DFT results

Q: What does r²SCAN+U give for perovskite HoCoO₃?
A: The average electron effective mass is 1.40 m0.

Task: estimate the r²SCAN+U result for Sr₅Mn₅O₁₃ (strontium manganese oxide) (space group #83).
Answer: C16 -11.0 GPa